Compound & Case & Method & Remark & Result \\
\hline
amorphous SiO2 with 4.1 OH per nm² & reaction O-H* + SiH3Cl → O-SiH3* + HCl (first ligand exchange), 1.45 nm² cell & HSE06-D3(BJ)//r²SCAN+rVV10 & one patch of a glass that a learned potential made & calculated band gap of the thin slab before the reaction step (surface states included) 7.32 eV; highest occupied level of the slab relative to the vacuum level before the reaction -9.09 eV; pre-reaction slab LUMO (vs. vacuum) -1.78 eV; calculated E$_{gap}$ (thin slab, incl. surface states, TS) 6.12 eV; calculated HOMO–LUMO gap of the thin slab after reaction (including surface states, any gaseous by-product removed) 7.24 eV; E$_{HOMO}$ (slab, vs. vacuum, after reaction, any gas product removed) -8.68 eV \\
(001)-oriented GaP (2×2 surface, H-covered) & reaction Si2H6(g) + H* → SiH3* + SiH4(g) (exchange with a surface group; the molecule's Si atom bonds to the surface group's H atom, and the rest of the molecule stays on the surface) at a surface P atom, each dimer capped by a single H, 1.18 nm² supercell & r²SCAN+rVV10 & its k-points omit Γ, so the gap may be too wide & calculated band gap of the thin slab before the reaction step (surface states included) 1.89 eV; calculated E$_{gap}$ (thin slab, incl. surface states, TS) 1.76 eV; calculated HOMO–LUMO gap of the thin slab after reaction (including surface states, any gaseous by-product removed) 1.83 eV \\
a-Si$_{3}$N$_{4}$ (4.3 F nm⁻², 4.3 NH nm⁻²) & etch step ClF3(g) → ClF2 (on a further N) + F (on the site's own Si), with none of the surface's bonds parted (the first reaction of ClF3 near the Si-N back bond of (*N)SiF3; once the site has reacted with 2 HF), before the step the site Si has bonds of 1.57, 1.58 and 1.58 (to F) and 1.67 Å (to N), 1.16 nm² slab cell & HSE06-D3(BJ)//r²SCAN+rVV10 & its edge-sharing tetrahedra may be unusually reactive; one patch of a glass that a learned potential made; one site of one small amorphous model; the product is barely a minimum; the surface is metastable, as it has a lower form & calculated thin-slab band gap including surface states with the products adsorbed 3.14 eV \\
Si(100) p(2×2) with buckled dimers and no adsorbates & reaction SiH2I2 → SiH2I* + I* (dissociative adsorption), simulation box cross-sectional area: 1.18 nm2 & HSE06-D3(BJ)//r²SCAN+rVV10 & its k-points omit Γ, so the gap may be too wide & calculated band gap of the thin slab before the reaction step (surface states included) 0.80 eV; highest occupied level of the slab relative to the vacuum level before the reaction -5.50 eV; pre-reaction slab LUMO (vs. vacuum) -4.70 eV; calculated band gap of the thin slab with adsorbed products (surface states included) 1.07 eV \\